RPBE on rescaled rev-vdW-DF2 geometries predicts that P substituting for one Ni atom at a depth of 0.1 Å in Ni/Si-terminated NiSi(010) (b < a < c setting, P relaxes off-site) (remark: the same calculation in rev-vdW-DF2 missed its lab check on pure metals; metastable, as a structure with a displaced host atom lies lower) has a substitution energy (P taken from gaseous PH3 minus 3/2 H2, Ni returned to ferromagnetic solid Ni) of 0.39 eV and a segregation energy (from the like site 5.0 Å deep, negative if this site is favored) of -2.60 eV.

rev-vdW-DF2 predicts that MoI2(ads) → MoI(ads) + I(ads) on Si-terminated Mo3Si(110) (remark: this method puts whole depositions too far uphill) has a reaction energy (each species adsorbed separately) of 0.47 eV.

r2SCAN meta-GGA gives a Ga atom (bonded to 4 O; to 5 O without the defect; 3.81 Å from the defect) at interstitial H (charge +1; as a hydroxyl; nearest metals Ga at 2.3 Å, Zn at 2.6 Å, In at 2.8 Å, In at 2.9 Å and In at 3.0 Å) in non-crystalline InGaZnO4 (remark: such values missed their lab check; a learned potential made the glass; includes a lasting rearrangement of the glass) a quadrupole coupling C_Q of ⁷¹Ga of 25.8 MHz and a field-gradient asymmetry η of 0.85.

a mean-field microkinetic model on r2SCAN+rVV10//rev-vdW-DF2 (worse than guessing on published processes) gives thermal ALD of RuSi using Ru3(CO)12 followed by SiH4 on Ru/Si-terminated CsCl-type RuSi(110) (doses: 10 Pa for 2 s then 100 Pa for 10 s, with 5 s purges) (remark: this model missed its lab check; growth from the precursor alone may be false; the model has no sink for the precursor's carbon, so any that stays limits growth; no growth of RuSi, with solid SiC favoured; that may be false, as this functional puts deposition too far uphill) a net Ru growth per cycle (100 °C) of 0.11 atoms/nm² and a net Si growth per cycle (100 °C) of 0.17 atoms/nm².

r2SCAN meta-GGA predicts that substitutional W on an In site with added H near the amorphous Al2O3/amorphous In3GaZn2O8 interface (within non-crystalline In3GaZn2O8, 0.3 Å from interface no. 1) (remark: one site in one model; shallow levels aren't counted) has a stable charge across the gap of amorphous In3GaZn2O8 of 4 e.

r2SCAN on r2SCAN+rVV10 geometries predicts that a C atom (in C11H24N3Zr, which has no bond to the surface; bonded to 3 H and N; C-N 1.45 Å; one of 5 alike) of reacted ZrCp(NMe2)3 (turned into C11H24N3Zr (with H from the slab, with no bond to the surface)) on H/Ru(0001) (1 ML, fcc hollow) (at a coverage of 0.99/nm²) (remark: other products may be lower) has a Bader charge of C (ground state) of 0.32 e and a range of the initial-state C 1s shifts over the like atoms (highest less lowest) of 0.27 eV.

r2SCAN + SOC + Boltzmann transport with a constant mean free path gives ZrNi2Si2 [I4/mmm] (r2SCAN structure) (remark: not checked against measurements) a transverse orbital magnetoresistance Δρ/ρ (averaged over three axes, with field times mean free path at 100 T nm) of 0.69 %, a transverse orbital magnetoresistance Δρ/ρ (averaged over three axes, with field times mean free path at 1000 T nm) of 24 %, a longitudinal orbital magnetoresistance Δρ/ρ (averaged over three axes, with field times mean free path at 100 T nm) of 0.32 % and a longitudinal orbital magnetoresistance Δρ/ρ (averaged over three axes, with field times mean free path at 1000 T nm) of 16 %.

DFT (PBEsol) gives the step along [1-11] on the (110) surface of W [Im-3m] (unreconstructed, one layer high, from the vicinal (4 3 -1) surface with terraces 9.0 Å wide, mean over the W atoms with 10 neighbours within 3.28 Å) an outward displacement from the bulk site (normal to the vicinal surface) of -0.09 Å, a mean change in its bond lengths from the bulk of -1.4 % and a centre of its occupied d states (relative to the Fermi level) of -2.47 eV.

HSE06 on r2SCAN geometries predicts that a Ga atom (neighbours O at 1.81, 1.84, 1.88 and 1.89 Å; nearest metal In at 3.01 Å; 1.97 Å from the defect) at an O vacancy (charge +1; the missing O was bonded to 3 Ga; nearest metals Ga at 1.9 Å, Ga at 2.0 Å, Ga at 2.5 Å, In at 3.2 Å and Ga at 3.3 Å) in amorphous In-Ga oxide (In:Ga = 1:2) (remark: not checked against measurements; a learned potential made the glass; it may ionize in a larger cell; this method's Ga and In couplings were 30 to 70% too small in two measured radicals; the isotropic part lacks core polarization; this form is never the stable one in HSE06) has an isotropic ⁶⁹Ga hyperfine coupling of 120 MHz, a principal ⁶⁹Ga hyperfine value (smallest in size) of 113 MHz, a principal ⁶⁹Ga hyperfine value (middle in size) of 114 MHz and a principal ⁶⁹Ga hyperfine value (largest in size) of 133 MHz.

HSE06 on r2SCAN geometries predicts that an O atom (bonded to 2 Ga and 1 Zn at 1.84 to 1.97 Å) (the lower in coupling of 2 such) in a-InGaZnO (In:Ga:Zn = 1:3:2) (defect-free, melt-quenched sample 3) (remark: such values missed their lab check; a learned potential made the glass) has a quadrupole coupling C_Q of ¹⁷O of 4.45 MHz.

binary-encounter-Bethe (BEB) theory on Hartree-Fock orbitals with an ωB97M-V threshold gives gaseous MgMe(OH) (name: hydroxo(methyl)magnesium) (remark: not checked against measurements) a total electron-impact ionization cross section at 70 eV of 7.64 Å², a total electron-impact ionization cross section at 100 eV of 7.37 Å², a total electron-impact ionization cross section at 200 eV of 5.80 Å², a total electron-impact ionization cross section at 500 eV of 3.39 Å² and a total electron-impact ionization cross section at 1000 eV of 2.05 Å².

ωB97M-V/SMD//B3LYP-D4 predicts that the third intermediate in the aqueous cleavage of the Ta-O bond of TaO(OH)2-OTaO(OH)2 (a cluster model of Ta2O5) by H2SO4 (3 further explicit waters, etchant at 1 mol/L, its parts already together, a path on which the metal first binds the new group; at this point: with the bond whole and a new group other than water on the metal) has a Ta-O Wiberg bond order (bond to the leaving group) of 0.20, an intrinsic atomic orbital charge on the central Ta of 2.00 e and an intrinsic atomic orbital charge on the leaving O of -0.68 e.

rev-vdW-DF2//r2SCAN+rVV10 gives the reaction OH* + aniline → NHPh* + H2O (surface group's replacement) on hydroxylated monoclinic HfO2(-111), with 2.3 terminal OH and 2.3 bridging OH per nm² (1.31 nm² cell) (remark: not checked against measurements) an adsorption energy before reaction (negative if bound) of -1.38 eV, a reaction energy (from the separated reactants to the separated products) of 0.25 eV, a reaction energy (from the separated reactants to the separated products, at the best site found) of 0.24 eV, a reaction energy (from the separated reactants to the adsorbed products, before desorption) of -0.78 eV and a desorption energy of the gaseous product of 1.03 eV.

harmonic transition-state theory on optB88-vdW//rev-vdW-DF2 predicts that SiCl2CH3* → CH3* + SiCl2* on the Si-terminated (10-11) surface of hexagonal MoSi2 (remark: the same calculation in rev-vdW-DF2 missed its lab check on barriers) has a log10 of the forward rate constant in s⁻¹ (200 °C) of 4.8, a log10 of the forward rate constant in s⁻¹ (300 °C) of 6.1, a log10 of the forward rate constant in s⁻¹ (400 °C) of 7.0 and a log10 of the backward rate constant in s⁻¹ (300 °C, per site at unit coverages) of 3.0.

RPBE-D3//r2SCAN+rVV10 gives the PH3 + clean bixbyite Y2O3(111) system (undissociated, 0.52 molecules/nm²) (remark: not checked against measurements) an adsorption energy (negative if bound) of -0.57 eV.

r2SCAN-D4//ωB97X-D3(BJ) gives the gas-phase dissociative electron attachment e⁻ + SbH2(NH2) → SbH(NH2)⁻ + H (remark: not checked against measurements) a thermochemical threshold energy at 0 K of 1.65 eV.

PBEsol ΔSCF on r2SCAN geometries gives C on O's site next to interstitial H in α-Al2O3 [R-3c] (charge -1, atom: C with 1 H at 1.08 Å and 4 Al at 1.88 to 1.97 Å, part of the defect) (remark: such values missed their lab check; less sure, as charge may have moved towards the hole) a core-level C 1s binding-energy shift (relative to C on Al's site at charge +1) of -11.14 eV.

PBE0-D3(BJ)/SMD//B3LYP-D4 with no outer waters predicts that the aqueous equilibrium [Ni(H2O)6]²⁺ + C6H6NO6³⁻ ⇌ [Ni(C6H6NO6)(H2O)2]⁻ + 4 H2O (ligand, in any protonation state: nitrilotriacetate) (remark: the same calculation in ωB97M-V/SMD missed its lab check; the method's mean absolute error on like measurements is 8.8 log units) has a log10 of the binding constant at 25 °C of 32.6.

HSE06 on r2SCAN geometries predicts that a Ga atom (bonded to 5 O; to 4 O without the defect; 2.35 Å from the defect) at interstitial H (charge -1; as a hydroxyl; nearest metals Ga at 2.3 Å, In at 2.5 Å, In at 2.7 Å, In at 2.9 Å and Zn at 3.2 Å) in a-InGaZnO (In:Ga:Zn = 2:2:1) (remark: such values missed their lab check; a learned potential made the glass; metals trap two of the electrons, and in HSE06 such forms are almost never as stable as charge +1) has a quadrupole coupling C_Q of ⁷¹Ga of -19.8 MHz.

r2SCAN meta-GGA predicts that interstitial oxygen (O_{i}) diffusion in CuAu-I ordered InGaAs2 (an ordered alloy, path: the lowest for long-range travel within one plane, charge 0) (remark: a rival form or path lies close; not checked against measurements) has a migration barrier at a hydrostatic volume change of -1.5% of 1.502 eV, a migration barrier at a hydrostatic volume change of +1.5% of 1.489 eV, a migration barrier at -2% biaxial strain in the (001) plane of 1.568 eV, a migration barrier at -1% strain under uniaxial stress along [100] of the tetragonal cell in the most favourable orientation of 1.543 eV and a migration barrier at +1% strain under uniaxial stress along [100] of the tetragonal cell in the most favourable orientation of 1.503 eV.

harmonic transition-state theory on rev-vdW-DF2 gives the reaction Hf(NH2)Cl* → Hf(NH)Cl* + H* on Hf/N-terminated HfN(100) (remark: this method missed its lab check on barriers; the program warned about an electronic state; the barrier may be too low, as DFT didn't follow the whole path) a log10 of the forward rate constant in s⁻¹ (200 °C) of 5.8, a log10 of the forward rate constant in s⁻¹ (300 °C) of 7.1, a log10 of the forward rate constant in s⁻¹ (400 °C) of 8.0 and a log10 of the backward rate constant in s⁻¹ (300 °C, per site at unit coverages) of 3.0.

PBE0-D3(BJ)//ωB97X-D3(BJ) gives the gas-phase ion-pair formation e⁻ + Rh(NH2)(chd) → Rh(chd)⁺ + NH2⁻ + e⁻ (chd: 1,3-cyclohexadiene) (remark: not checked against measurements) a thermochemical threshold energy at 0 K of 8.73 eV.

transition-state theory on rev-vdW-DF2//r2SCAN+rVV10 predicts that N,N-dimethylaniline adsorbed on SiOCH model surface of methylated a-SiO2 (2.8 Si-CH3/nm², 1.4 OH/nm²) (1.45 nm² of surface per supercell) (remark: not checked against measurements; one patch of a glass that a learned potential made; the slab may have a lower form) has a Arrhenius activation energy of molecular desorption (250 °C) of 0.73 eV, a log10 of the rate constant of molecular desorption in s⁻¹ (150 °C) of 9.5, a log10 of the rate constant of molecular desorption in s⁻¹ (250 °C) of 11.2, a log10 of the rate constant of molecular desorption in s⁻¹ (350 °C) of 12.3 and a log10 of the rate constant of molecular desorption in s⁻¹ (450 °C) of 13.1.

r2SCAN meta-GGA gives polar orthorhombic Hf0.5Zr0.5O2 (space group 29) with cation-site Sc at 6.25% and compensating O vacancies on 1.56% of the O sublattice (ε = -2% (biaxial), (111) film, Hf15Zr15Sc2O63 SQS supercell, uniform P reversal, oxygen moving across the cation planes via a Pbcm structure) (remark: the same calculation in r2SCAN+rVV10 missed its lab check; real films switch at far lower fields) an intrinsic coercive field from the path's steepest slope (forward) of 16.8 MV/cm and an intrinsic coercive field from the path's steepest slope (backward) of 16.5 MV/cm.